{"formula": "saddle point for the gas-phase NbF₅ + N₂H₄ → Nb(NH₂NH)F₄ + HF protonolysis reaction", "case": "on the singlet potential energy surface", "xc": "ωB97X-D3(BJ)", "forming H–F bond length [Å]": 1.03, "Mayer's bond order for the nascent hydrogen-fluorine bond": 0.72}
{"formula": "beta-gallium oxide", "case": "germanium-vacancy pair (Ge_Ga–V_O), charge +1, on the O site with 3 Ga at 1.84 to 1.94 Å and the Ga site with 4 O at 1.84 to 1.87 Å, atom: O with 1 Ge at 1.84 Å and 2 Ga at 1.88 to 2.00 Å, 1.8 Å from the defect", "xc": "r2SCAN", "O Bader charge q (ground state) [e]": -1.28, "defect-induced change in the Bader charge on oxygen [e]": 0.02}